Simulation summary

Crystal; Case; Functional; Remark; Result
SiHF* → SiF* + H* on Ru/Si-terminated RuSi(110) with the CsCl structure; -; rev-vdW-DF2; this method missed its lab check; intrinsic activation energy of the surface step, from the adsorbed reactant 0.67 eV
*CCHCHCCCHO → *CCHCHCCCO + *H over Rh(211); -; r²SCAN+rVV10//rev-vdW-DF2; "the same calculation in rev-vdW-DF2 missed its lab check; the slab's lower magnetic state isn't used"; intrinsic activation energy of the surface step, from the adsorbed reactant 0.56 eV
the reaction Al(N(CH3)2)2(iPr-amd)* → Al(N(CH3)2)2* + iPr-amd* on Al-terminated θ-CuAl2(001); iPr-amd: N,N'-diisopropylacetamidinate; rev-vdW-DF2; "this method missed its lab check; the surface itself rearranges; a much lower path may exist; DFT didn't follow the whole path"; "intrinsic activation energy of the surface step, from the adsorbed reactant 2.18 eV; E_TS − E(gas-phase reactant) -0.04 eV"
*BHCl → *BCl + *H over Co(0001); -; rev-vdW-DF2; this method missed its lab check; intrinsic activation energy of the surface step, from the adsorbed reactant 0.05 eV
surface reaction NH3_ads → NH2_ads + H_ads on Mo(110) with 4.5 × 10¹⁴ cm⁻² of preadsorbed N(CH3)2; 1.12 nm² cell; optB88-vdW//rev-vdW-DF2; "the same calculation in rev-vdW-DF2 missed its lab check on clean surfaces' barriers; the layer rearranges into a higher form than its reference, and a lower one may exist; the barrier may be too high, as the path starts above the reactants' lowest state"; "intrinsic activation energy of the surface step, from the adsorbed reactant 0.76 eV; reverse activation barrier from the separately adsorbed products 1.77 eV"
*Al(CH3) → *Al + *CH3 on Al3Sc(111), Al/Sc-terminated; -; rev-vdW-DF2; "this method missed its lab check; a stray imaginary mode, so a lower structure may lie near"; intrinsic activation energy of the surface step, from the adsorbed reactant 1.21 eV
transfer of one hydrogen atom from CH3OH* to the surface, leaving CH2OH*, on Ru(0001) initially covered with 1.3 EtCp groups/nm²; 1.59 nm² cell; RPBE//rev-vdW-DF2; -; "intrinsic activation energy of the surface step, from the adsorbed reactant 1.05 eV; reverse activation barrier from the separately adsorbed products 0.63 eV"
the reaction PH* → H* + P* on Si-terminated Mo3Si(110); -; optB88-vdW//rev-vdW-DF2; the same calculation in rev-vdW-DF2 missed its lab check; intrinsic activation energy of the surface step, from the adsorbed reactant 0.20 eV
elementary step CNH2* → NH2* + C* on NiAl(110) with mixed Al/Ni termination; -; r²SCAN+rVV10//rev-vdW-DF2; the same calculation in rev-vdW-DF2 missed its lab check; intrinsic activation energy of the surface step, from the adsorbed reactant 0.75 eV
Ta(CH3O)4(a) → Ta(CH3O)3(a) + CH3O(a) at the Si-terminated TaSi2(10-12) surface; -; r²SCAN+rVV10//rev-vdW-DF2; the same calculation in rev-vdW-DF2 missed its lab check; intrinsic activation energy of the surface step, from the adsorbed reactant 0.72 eV
the reaction CH3C(CH)O* → CH3C(C)O* + H* on Al-terminated RuAl(100); -; r²SCAN+rVV10//rev-vdW-DF2; "the same calculation in rev-vdW-DF2 missed its lab check; a much lower path may exist"; intrinsic activation energy of the surface step, from the adsorbed reactant 1.35 eV
the reaction CH2C(C)CH2* → CH2CC* + CH2* on Al-terminated Al3Ta(110); -; rev-vdW-DF2; this method missed its lab check; intrinsic activation energy of the surface step, from the adsorbed reactant 1.46 eV
the reaction Ta(N(CH3)2)4(NH)* → Ta(HN(CH3)2)(N(CH3)2)3N* on N-terminated ε-TaN(10-11); -; optB88-vdW//rev-vdW-DF2; the same calculation in rev-vdW-DF2 missed its lab check; intrinsic activation energy of the surface step, from the adsorbed reactant 0.66 eV
SiH2F2* dissociation into SiHF2* and H* on the Si-terminated C49-TiSi2(021) surface (a < c < b); -; RPBE//rev-vdW-DF2; the reactant is unbound in this method, so this means little; intrinsic activation energy of the surface step, from the adsorbed reactant 0.16 eV
CH2CHCH2* dissociation to CH2CHCH* + H* on Si-terminated RhSi(011), a MnP-type structure indexed with b < a < c; -; rev-vdW-DF2; this method missed its lab check; intrinsic activation energy of the surface step, from the adsorbed reactant 0.94 eV
H transfer from adsorbed SiH3F to the Mo/Si-terminated tetragonal MoSi2(110) surface to give SiH2F* and H*; -; r²SCAN+rVV10//rev-vdW-DF2; "the same calculation in rev-vdW-DF2 missed its lab check; it probably has a faster way to split; the top lies below the separated reactants or products"; "intrinsic activation energy of the surface step, from the adsorbed reactant 0.04 eV; E_TS − E(gas-phase reactant) -1.45 eV"